Computed values

Formula; Symmetry; System; Theory; Remark; Result
2H-AlN; -; H at the N position (H_N), charge state -1, 1 unpaired electron, off-center H, resembling a vacancy-interstitial pair; DFT (PBEsol); from a small supercell, whose images affect the defect strongly; "distance from H to Al (the nearest Al among the neighbors of H and of its starting site) 1.73 Å; stretching force constant between H and Al (the nearest Al among the neighbors of H and of its starting site) 4.2 eV/Å²; distance from H to Al (the 2nd to 3rd nearest Al among the neighbors of H and of its starting site) 1.96 Å; stretching force constant between H and Al (the 2nd to 3rd nearest Al among the neighbors of H and of its starting site) 0.2 eV/Å²; distance from H to N (the 2 nearest N among the neighbors of H and of its starting site) 2.31 Å; stretching force constant between H and N (the 2 nearest N among the neighbors of H and of its starting site) 2.6 eV/Å²"
α-Al2O3; R-3c; interstitial H, charge +1; DFT (r2SCAN); -; "distance from H to Al (the 3rd nearest Al) 2.30 Å; stretching force constant between H and Al (the 3rd nearest Al) 2.4 eV/Å²"
zinc-blende AlSb; -; H at the Sb position (H_Sb), relaxed off-site H, interstitial–vacancy-like configuration, defect charge -2; DFT (r2SCAN); -; "distance from H to Al (the nearest Al among the neighbors of H and of its starting site) 1.66 Å; distance from H to Al (the 2nd nearest Al among the neighbors of H and of its starting site) 1.84 Å; distance from H to Al (the 3rd to 4th nearest Al among the neighbors of H and of its starting site) 3.30 Å; distance from H to Sb (the 2 nearest Sb among the neighbors of H and of its starting site) 3.43 Å"